We ran r²SCAN on Cu4Te2SI in I-42m and found that its formation enthalpy is -0.16 eV/atom.
We ran HSE on Al4CuNa3O8 in P1 and found that its calculated direct band gap is 3.21 eV.
When the BeGeN2(010) surface in Pna21 is calculated with r²SCAN, the specific surface energy is 2.13 J m-2.
When Sn2W5Ta6 in P4/mmm (compare: mixture) is calculated with GGA-PBEsol, the PBEsol equilibrium volume is 17.94 Å³/atom and the PBEsol formation enthalpy ΔHf at 0 K is -0.066 eV/atom.